{"formula": "dimer-reconstructed Si(100)-(2×1) surface with each dimer atom capped by one H", "case": "etch step (*Si)Si(OH)3 + HF(g) → *SiH + SiF(OH)3(g) (HF breaking the last Si-Si back bond; once the site has reacted with 2 H2O), A = 1.18 nm² per surface cell", "xc": "transition-state theory on ωB97M-V//r2SCAN+rVV10 with a CCSD(T) cluster correction", "remark": "r2SCAN+rVV10 missed its lab check on barriers", "log10 of the rate of crossing the barrier in s⁻¹ (from the gas at 1 Torr, per free site, 25 °C)": -19.0, "log10 of the rate of crossing the barrier in s⁻¹ (from the gas at 1 Torr, per free site, 250 °C)": -9.7, "log10 of the rate of crossing the barrier in s⁻¹ (from the gas at 1 Torr, per free site, 600 °C)": -4.6, "log10 of the rate constant of crossing the barrier in s⁻¹ (from the adsorbed state, 25 °C)": -15.0, "log10 of the rate constant of crossing the barrier in s⁻¹ (from the adsorbed state, 250 °C)": -3.2, "log10 of the rate constant of crossing the barrier in s⁻¹ (from the adsorbed state, 600 °C)": 3.2}
{"formula": "α-cristobalite SiO2(101) with 4.9 single silanols per nm²", "case": "etch step (*O)3SnF + H2O(g) → (*O)2SnF(OH)···*OH (H2O adding across the Sn-O back bond; Sn in place of the reacting Si atom), 1.63 nm² cell", "xc": "transition-state theory on r2SCAN+rVV10", "remark": "this method missed its lab check on barriers", "log10 of the rate of crossing the barrier in s⁻¹ (from the gas at 1 Torr, per free site, 600 °C)": 4.2, "log10 of the rate constant of crossing the barrier in s⁻¹ (from the adsorbed state, 25 °C)": 3.6, "log10 of the rate constant of crossing the barrier in s⁻¹ (from the adsorbed state, 250 °C)": 7.7, "log10 of the rate constant of crossing the barrier in s⁻¹ (from the adsorbed state, 600 °C)": 9.8}
{"formula": "(2×1) phase of H-covered Si(001)", "case": "reaction Ge2H6(g) + H* → GeH3* + GeH4(g) (exchange with a surface group; the molecule's Ge atom gives one of its own H atoms to the leaving group, and takes the surface's) at a surface Ge atom next to Si, lateral cell area of 2.36 nm²", "xc": "transition-state theory on HSE06-D3(BJ)//r2SCAN+rVV10", "remark": "not checked against measurements", "log10 of the rate of crossing the barrier in s⁻¹ (from the gas at 1 Torr, per free site, 400 °C)": -5.7, "log10 of the rate of crossing the barrier in s⁻¹ (from the gas at 1 Torr, per free site, 600 °C)": -3.6, "log10 of the rate of crossing the barrier in s⁻¹ (from the gas at 1 Torr, per free site, 800 °C)": -2.2, "log10 of the rate of crossing the barrier in s⁻¹ (from the gas at 1 Torr, per free site, 1000 °C)": -1.3, "log10 of the rate constant of crossing the barrier in s⁻¹ (from the adsorbed state, 400 °C)": 1.5, "log10 of the rate constant of crossing the barrier in s⁻¹ (from the adsorbed state, 600 °C)": 4.4}
{"formula": "(0001) surface of β-Si3N4 covered by 6.0 NH2 and 6.0 NH per nm²", "case": "reaction N-W(NtBu)2(NMe2)* + NH3 → N-W(NtBu)2(NH2)* + HNMe2 (co-reactant's ligand exchange; following N-H* + W(NtBu)2(NMe2)2 → N-W(NtBu)2(NMe2)* + HNMe2; the grafted W is bonded to one NH of the surface), lateral cell area of 1.50 nm²", "xc": "transition-state theory on ωB97M-V//r2SCAN+rVV10", "remark": "r2SCAN+rVV10 missed its lab check on barriers", "log10 of the rate of crossing the barrier in s⁻¹ (from the gas at 1 Torr, per free site, 100 °C)": -10.0, "log10 of the rate of crossing the barrier in s⁻¹ (from the gas at 1 Torr, per free site, 200 °C)": -7.7, "log10 of the rate of crossing the barrier in s⁻¹ (from the gas at 1 Torr, per free site, 300 °C)": -6.1, "log10 of the rate of crossing the barrier in s⁻¹ (from the gas at 1 Torr, per free site, 400 °C)": -5.0, "log10 of the rate constant of crossing the barrier in s⁻¹ (from the adsorbed state, 100 °C)": -0.9, "log10 of the rate constant of crossing the barrier in s⁻¹ (from the adsorbed state, 200 °C)": 1.9}